Calculated properties

Crystal, Symmetry, Case, Theory, Remark, Formation energy from the elements [eV/atom]
ordered Sn0.5Ge0.5In2Te4, -, 2D sheet, DFT (PBEsol), doubtful: it includes the strain energy of another functional's geometry, -0.19
Na2PO8Cl, P3, -, DFT-LDA, doubtful: it includes the strain energy of another functional's geometry, -1.17